First-principles data

WC predicts that RhPt (space group P4/mmm) has a DOS near E<sub>F</sub> (about ±0.2 eV) of 1.780 states/eV per atom and a ⟨v<sub>F</sub>⟩ of 3.887 10⁵ m/s.